DFT results

BiCo6InN2 (P4/mmm) / RPBE / electronic density of states near the Fermi level (within about 0.2 eV) 0.718 states/eV per atom / spin polarisation of the electronic states near the Fermi level -60.81 % / largest local spin magnetic moment μ_spin 1.035 Bohr magnetons
SnSi2Ge3 (P3m1), +3% biaxial strain in the (0001) plane, other dimensions held / r2SCAN+rVV10 / electronic density of states near the Fermi level (within about 0.2 eV) 0.028 states/eV per atom